Calculated properties

Crystal; Symmetry; System; Functional; Remark; Result
CrCuSr2O3S; P4/nmm; Ni replacing Cu, 25% Ni doping; HSEsol; -; "net spin moment of the cell 13 μB; largest spin moment on one atom 2.482 μB"
zinc blende CdSe; F-43m; Zr replacing Cd, 1/16 substitution; r2SCAN meta-GGA; doubtful: the moment doesn't fit the electron count, so bands are partly filled on this k-mesh; "net spin moment of the cell 1.878 μB; largest spin moment on one atom 0.972 μB"
K2RbCs3Sb2; P3m1; Ca replacing K (site 1 of 2), 1/8 substitution; DD-r2SCANH; doubtful; net spin moment of the cell 1 μB
Mg2Cd2S3Te; P3m1; Sb substituting for Te, 1 in 4; vdW-DF-cx; doubtful: the moment doesn't fit the electron count, so bands are partly filled on this k-mesh; "net spin moment of the cell 0.557 μB; largest spin moment on one atom 0.120 μB"
wolframite-type NbScO4; -; Ru replacing Sc, 1/4 substitution; DFT-LDA; -; "net spin moment of the cell 1 μB; largest spin moment on one atom 0.740 μB"
CuLi2O2; C2/m; Mg replacing Li, 1/12 substitution; PBEsol+U; doubtful: the moment doesn't fit the electron count, so bands are partly filled on this k-mesh; "net spin moment of the cell 4.36 μB; largest spin moment on one atom 0.576 μB"
orthorhombic ZnSiN2; Pna21; Fe replacing Si, 12.5% Fe doping; DFT (PBEsol); -; "net spin moment of the cell 4 μB; largest spin moment on one atom 2.815 μB"
Ti2Al2GeO9; C2/m; neutral interstitial Li atom, periodic cell with 56 atoms; r2SCAN meta-GGA; doubtful: the cell isn't fully relaxed; "net spin moment of the cell 1 μB; largest spin moment on one atom 0.284 μB"
ZnS; P3m1; Sn replacing S (site 8 of 8), 4.17% Sn doping; r2SCAN+rVV10; -; "net spin moment of the cell 2 μB; largest spin moment on one atom 0.367 μB"
alpha-Si3N4; P31c; Li substituting for Si (site 1 of 2), 1 in 24; r2SCAN+rVV10; -; "net spin moment of the cell 3 μB; largest spin moment on one atom 0.487 μB"
SnCuYS3; Ama2; Co replacing Cu, 1/6 substitution; DFT (PBEsol); -; "net spin moment of the cell 2 μB; largest spin moment on one atom 1.556 μB"
MgO2; Pa-3; B substituting for O, 3.12% B; mTASK; -; "net spin moment of the cell 0.999 μB; largest spin moment on one atom 0.153 μB"
Ti2MgCaO6; R3; neutral Ca vacancy, periodic cell with 40 atoms; PBEsol+SOC; -; "net spin moment of the cell 2 μB; largest spin moment on one atom 0.427 μB; largest orbital moment on one atom, in size 0.002 μB"
MgSe; Pmmn; Ag replacing Mg (site 2 of 2), 1/24 substitution; r2SCAN meta-GGA; -; "net spin moment of the cell 1 μB; largest spin moment on one atom 0.200 μB"
Co6Ta2B; Fm-3m; N replacing B, 1/4 substitution; HISS; -; "net spin moment of the cell 14.09 μB; largest spin moment on one atom 1.149 μB"
SrGeV2O8; P-3; neutral vanadium vacancy, periodic cell with 36 atoms; vdW-DF-cx; -; "net spin moment of the cell 1 μB; largest spin moment on one atom 0.475 μB"
Mn2Cl2BrI; Cm; neutral Cl vacancy (site 1 of 2), 24-atom cell; r2SCAN meta-GGA; -; "net spin moment of the cell 1 μB; largest spin moment on one atom 4.528 μB"
wolframite-type MoNiO4; P2/c; Zr replacing Ni, 1/4 substitution; DFT (PBEsol); not the ground state; "net spin moment of the cell 4 μB; largest spin moment on one atom 1.262 μB"
2H-AlAgO2; -; Mo replacing Ag, 1/8 substitution; r2SCAN meta-GGA; -; net spin moment of the cell 5 μB
ordered In0.6Ga0.4N; R3m; S replacing N (site 3 of 5), 20% S doping; DFT-LDA; doubtful; "net spin moment of the cell 0.284 μB; largest spin moment on one atom 0.184 μB"
HfSSe; P1; As replacing Se (site 1 of 5), 1/10 substitution; DFT-LDA; doubtful; "net spin moment of the cell 0.001 μB; largest spin moment on one atom 0.000 μB"
Pb3O4; Pbam; Bi substituting for Pb (site 1 of 2), 1 in 12; TPSS; doubtful: the moment doesn't fit the electron count, so bands are partly filled on this k-mesh; "net spin moment of the cell 0.896 μB; largest spin moment on one atom 0.140 μB"
delafossite CuYO2; R-3m; Si replacing O, 6.25% Si doping; DFT (PBEsol); -; "net spin moment of the cell 2 μB; largest spin moment on one atom 0.325 μB"
cubic TiSrO3; -; Mn replacing Ti, 1/8 substitution; PBEsol+SOC; -; "net spin moment of the cell 3 μB; largest spin moment on one atom 2.595 μB; largest orbital moment on one atom, in size 0.023 μB"